First-principles data

YNbN2 [#156] (P3m1-type order, 12% pairs of dissimilar atoms) was studied in HSE06 hybrid DFT, where its computed band gap equals 0.00 eV.
Ba2MgF6 [#139] was studied in r²SCAN+D4, where its computed band gap equals 7.69 eV.
Within HSEsol, NbWCu2Rh2 [#44] is found to have a computed band gap of 0.00 eV.
As measured, unstrained BeS (F-43m) has a band gap of 5.5 eV. Within DFT (PBEsol), B3 BeS ((001)-plane biaxial strain: +1%) is found to have a computed band gap of 2.78 eV.
NiP [#62] (in the RuP lattice) was studied in DFT (PBEsol), where its computed band gap equals 0.00 eV.
Within HLE17, Ba3CaHf2O8 [#164] is found to have a computed band gap of 5.09 eV.
Within r²SCAN0, Hg7S2Se2Te3 [R3m] is found to have a computed band gap of 0.00 eV.
Within rVV10, HfZr2S2Te3Se [#1] (Cm-type order, 44% pairs of dissimilar atoms) is found to have a computed band gap of 0.00 eV.